AgAlAu2 in P4/mmm, #123 was studied in HISS (remark: doubtful), where its mean carrier speed at the Fermi energy equals 13.28 10⁵ m/s. Within WC, AlAu2Zr in Fm-3m, #225 is found to have a mean carrier speed at the Fermi energy of 7.061 10⁵ m/s. InIrY2 in P4/mmm, #123 was studied in r2SCAN+SOC, where its mean carrier speed at the Fermi energy equals 5.242 10⁵ m/s. Within TM, IrMgSc2 in P4/mmm, #123 (remark: doubtful) is found to have a mean carrier speed at the Fermi energy of 3.985 10⁵ m/s. Within MS1, FeMn in R-3m, #166 is found to have a mean carrier speed at the Fermi energy of 4.308 10⁵ m/s. Hf2InZn in P4/mmm, #123 was studied in MS-PBEl (remark: doubtful), where its mean carrier speed at the Fermi energy equals 3.026 10⁵ m/s. Within DFT-PBEsol, NbRuTaW in F-43m, #216 is found to have a mean carrier speed at the Fermi energy of 3.610 10⁵ m/s, a VRH shear modulus G of 120.1 GPa, a modulus of elasticity (Hill average) of 312.7 GPa, a C11 of 468.3 GPa, a C12 of 160.9 GPa and a C44 of 101.7 GPa. Within DFT-PBEsol, Ag2Sn in I4/mmm, #139 (remark: doubtful) is found to have a mean carrier speed at the Fermi energy of 9.872 10⁵ m/s. Within DFT-HSE06, Ca2CuNi in R3m, #160 (remark: doubtful) is found to have a mean carrier speed at the Fermi energy of 6.558 10⁵ m/s. Within HISS, AgGaZn2 in P4/mmm, #123 (remark: doubtful) is found to have a mean carrier speed at the Fermi energy of 12.65 10⁵ m/s. Within PBEsol+D3(BJ), Bi2Hg in P-3m1, #164 (remark: doubtful) is found to have a mean carrier speed at the Fermi energy of 6.537 10⁵ m/s. Within r2SCAN+SOC, AuZr3 in P4/mmm, #123 (remark: doubtful) is found to have a mean carrier speed at the Fermi energy of 2.828 10⁵ m/s. Co2SiZn in Fm-3m, #225 was studied in vdW-DF-cx, where its mean carrier speed at the Fermi energy equals 2.644 10⁵ m/s. BiFr3 in Fm-3m, #225 was studied in r2SCAN+SOC, where its mean carrier speed at the Fermi energy equals 1.681 10⁵ m/s. Within BLYP, In3Te in P4/mmm, #123 is found to have a mean carrier speed at the Fermi energy of 9.069 10⁵ m/s. GaMg3 in P-6m2, #187 was studied in DFT (LDA) (remark: doubtful), where its mean carrier speed at the Fermi energy equals 9.556 10⁵ m/s. BaPt3 in R-3m, #166 was studied in vdW-DF3-opt1 (remark: doubtful), where its mean carrier speed at the Fermi energy equals 5.689 10⁵ m/s. Np in P4/nmm, #129 was studied in DFT-HSE06 (remark: doubtful), where its mean carrier speed at the Fermi energy equals 3.496 10⁵ m/s. Within r2SCAN+D3(BJ)-ATM, AgHfZr2 in P4/mmm, #123 (remark: doubtful) is found to have a mean carrier speed at the Fermi energy of 2.655 10⁵ m/s. Within DFT-HSE06, Sn3Te in P4/mmm, #123 (remark: doubtful) is found to have a mean carrier speed at the Fermi energy of 9.673 10⁵ m/s. MnNbRuTi in P4mm, #99 was studied in DFT-HSE06 (remark: doubtful), where its mean carrier speed at the Fermi energy equals 5.503 10⁵ m/s. Within DFT-r2SCAN, BiMg2Pd in P4/mmm, #123 (remark: doubtful) is found to have a mean carrier speed at the Fermi energy of 8.742 10⁵ m/s. CrB-type BTa was studied in DFT (LDA) (remark: doubtful), where its mean carrier speed at the Fermi energy equals 6.025 10⁵ m/s. CuLaNiY in Amm2, #38 was studied in r2SCAN+rVV10 (remark: doubtful), where its mean carrier speed at the Fermi energy equals 3.213 10⁵ m/s. InNb3 in P4/mmm, #123 was studied in HSE12s (remark: doubtful), where its mean carrier speed at the Fermi energy equals 3.521 10⁵ m/s. Within DFT-HSE06, AuMgSr2 in P4/mmm, #123 (remark: doubtful) is found to have a mean carrier speed at the Fermi energy of 4.740 10⁵ m/s. ErKTe2 in R-3m, #166 was studied in DFT-r2SCAN, where its mean carrier speed at the Fermi energy equals 0.755 10⁵ m/s, its spin polarisation of the electronic states near the Fermi level equals -83.40 % and its maximum site-projected spin moment equals 2.687 μB. Sr2RhGa in R3m was studied in DFT-HSE06 (remark: doubtful), where its mean carrier speed at the Fermi energy equals 5.063 10⁵ m/s. Within DFT-PBEsol, InNiY2 in P4/mmm, #123 (remark: doubtful) is found to have a mean carrier speed at the Fermi energy of 4.093 10⁵ m/s. Within DFT-r2SCAN, MgZr2Ti in P4/mmm (remark: doubtful) is found to have a mean carrier speed at the Fermi energy of 2.645 10⁵ m/s. SnTe3 in P4/mmm, #123 was studied in DFT-HSE06 (remark: doubtful), where its mean carrier speed at the Fermi energy equals 11.59 10⁵ m/s. Within DFT-HSE06, Ba2GaPt in R3m, #160 (remark: doubtful) is found to have a mean carrier speed at the Fermi energy of 2.922 10⁵ m/s.